Simulation summary

With HISS, we obtain for C substituting for O near the a-HfO2/a-InGa3Zn2O8 interface (in the amorphous InGa3Zn2O8, 1.9 Å away from interface 1) (remark: one site in one model; one charge is only metastable; includes a wider rearrangement of the stack; the same calculation in HSE06 missed its lab check) an E(+4/+3) − E_V, with E_V of amorphous InGa3Zn2O8 of 4.94 eV, an E(+2/+1) − E_V, with E_V of amorphous InGa3Zn2O8 of 6.24 eV and an E(0/-1) − E_V, with E_V of amorphous InGa3Zn2O8 of 4.91 eV.
Calculations on C_O with added H near the a-Al2O3/a-InGa3Zn2O8 interface (in the amorphous InGa3Zn2O8, 1.0 Å away from interface 1) with HISS (remark: one site in one model; one charge is only metastable; the glass itself may hold the carrier; the passivant doesn't stay bonded at the defect; a nearby site is lower; a lower state of another sort isn't counted; includes a wider rearrangement of the stack; an unsure charge correction; its depth differs with its charge; the same calculation in HSE06 missed its lab check) yield an E(+5/+4) − E_V, with E_V of amorphous InGa3Zn2O8 of 4.57 eV.